formula & space group & theory & largest site-resolved magnetic moment [Bohr magnetons] & μ_0M_s [T] & magnetic energy difference ΔE = E_other − E_FM (lowest-energy other order) [meV per magnetic atom] \\
\hline
AgNiCl₄ & P2/m, No. 10 & r²SCAN+U & 1.68 & 0.00 & -2 \\